First-principles data

formula  system  method  result
calcite-type VBO<sub>3</sub>  spins ferromagnetic  rSCAN  largest on-site spin moment 1.862 μB
Cu3Au-type Pt<sub>3</sub>Cd  on the lattice of MnPt3  r²SCAN+rVV10  DOS within ~0.2 eV of E<sub>F</sub> 0.794 states/eV per atom; average v<sub>F</sub> 4.939 10⁵ m/s; Hill-averaged shear modulus G<sub>H</sub> 87.42 GPa; modulus of elasticity (Hill average) 240.7 GPa; elastic stiffness constant C<sub>11</sub> 395.2 GPa; elastic stiffness constant C<sub>12</sub> 290.6 GPa